DFT results

Q: What does r²SCAN with HSE06 band edges give for chlorine at an interstitial site (Cl(i)) in ferroelectric orthorhombic zirconia (remark: a lower state may be missing; a charge may not be stable; the carriers may be the host's own; a further charge may be stable)?
A: The lower end of the stable charge-state range is -4 e.

Q: What does r²SCAN+rVV10 with HSE06 band edges give for interstitial Al in As2Se3 (C2/m) (remark: a lower state may be missing; a further charge may be stable; this method missed its lab check)?
A: The lower end of the stable charge-state range is 0.00 e.

Q: What does hybrid DFT (HSE06) give for selenium replacing oxygen (Se(O)) in YAG (YAG) (remark: a further charge may be stable)?
A: The lower end of the stable charge-state range is 0.00 e.

Q: What does DD-RSH-CAM give for palladium replacing bismuth (Pd(Bi)) in BiSbTe3 (#10) (an ordered alloy) (remark: a charge may not be stable; this method missed its lab check)?
A: The lower end of the stable charge-state range is -3 e.

Q: What does DD-RSH-CAM give for silver at an interstitial site (Ag(i)) in tantalum(V) nitride (Ta3N5) (#63) (remark: a lower state may be missing; a further charge may be stable; this method missed its lab check)?
A: The lower end of the stable charge-state range is 0.00 e.

Task: estimate the r²SCAN with HSE06 band edges result for boron at an interstitial site (B(i)) in zinc-blende gallium phosphide (remark: a lower state may be missing; a further charge may be stable).
Answer: lower end of the stable charge-state range -1 e

Q: What does DD-RSH-CAM give for niobium replacing lead (Nb(Pb)) in ordered PbZr0.5Ti0.5O3 (#160) (on the 3a site with 9 O neighbours at a mean 2.77 Å)?
A: The lower end of the stable charge-state range is -1 e.

Q: What does hybrid DFT (HSE06) give for tungsten replacing germanium (W(Ge)) in ordered GeSe0.75S0.25 (#2) (an ordered alloy, on the 2i site with 1 S + 2 Se neighbours at a mean 2.53 Å) (remark: a charge may not be stable)?
A: The lower end of the stable charge-state range is -2 e.

Task: estimate the hybrid DFT (HSE06) result for nickel at an interstitial site (Ni(i)) in cubic scandium oxide (#206) (remark: a lower state may be missing; a further charge may be stable; this method missed its lab check).
Answer: lower end of the stable charge-state range 0.00 e

Q: What does DD-RSH-CAM give for palladium at an interstitial site (Pd(i)) in stibnite antimony trisulfide (remark: a lower state may be missing; a further charge may be stable; this method missed its lab check)?
A: The lower end of the stable charge-state range is -2 e.

Task: estimate the hybrid DFT (HSE06) result for cerium replacing boron (Ce(B)) in zinc-blende boron phosphide (remark: not checked against measurements).
Answer: lower end of the stable charge-state range 0.00 e

Q: What does DD-RSH-CAM give for cadmium replacing barium (Cd(Ba)) in tetragonal perovskite barium titanate (remark: the perfect host is probably unstable at 0 K)?
A: The lower end of the stable charge-state range is 0.00 e.

Task: estimate the DD-RSH-CAM result for molybdenum replacing silicon (Mo(Si)) in zircon (ZrSiO4) (remark: the carriers may be the host's own; a charge may not be stable).
Answer: lower end of the stable charge-state range -4 e

Q: What does DD-RSH-CAM give for interstitial P in rutile GeO2 (P42/mnm) (remark: a lower state may be missing; this method missed its lab check)?
A: The lower end of the stable charge-state range is 0.00 e.

Q: What does r²SCAN with HSE06 band edges give for cerium replacing titanium (Ce(Ti)) in tetragonal lead titanate (remark: a further charge may be stable; not checked against measurements)?
A: The lower end of the stable charge-state range is -1 e.

Task: estimate the DD-RSH-CAM result for tantalum at an interstitial site (Ta(i)) in Al7BN8 (#8) (an ordered alloy) (remark: a lower state may be missing; the carriers may be the host's own; a charge may not be stable; this method missed its lab check).
Answer: lower end of the stable charge-state range -2 e

Q: What does DD-RSH-CAM give for Gd on Y's site in rhombohedral YOF (R-3m) (remark: the carriers may be the host's own; a charge may not be stable; a further charge may be stable)?
A: The lower end of the stable charge-state range is -2 e.

Q: What does hybrid DFT (HSE06) give for indium replacing carbon (In(C)) in silicon carbodiimide nitride (Si2CN4) (#41) (remark: the carriers may be the host's own; a charge may not be stable; a further charge may be stable; not checked against measurements)?
A: The lower end of the stable charge-state range is -3 e.

Task: estimate the hybrid DFT (HSE06) result for iridium replacing aluminum (Ir(Al)) in ordered Sc0.125Al0.875N (#8) (an ordered alloy, on the 2a site with 4 N neighbours at a mean 1.91 Å) (remark: a charge may not be stable).
Answer: lower end of the stable charge-state range -4 e

Q: What does DD-RSH-CAM give for Sr on Si's site in Si2ON2 (Cmc21) (remark: a further charge may be stable)?
A: The lower end of the stable charge-state range is -2 e.